Calculated properties

## monoclinic HfO2 in P21/c, monoclinic, C_O center, on the O site with 4 Hf neighbours at a mean 2.20 Å, net spin 1 μB at charge +1 and 0 μB at charge 0, in a metastable form at charge +1
r²SCAN results
remark: one charge is never the lowest (negative U); the spin is unsure; such barriers missed their lab check, and real ones can be far lower
classical electron trapping barrier from configuration-coordinate potential energy curves, defect charge +1 before capture: 0.48 eV
Marcus barrier for electron capture in charge state +1: 0.40 eV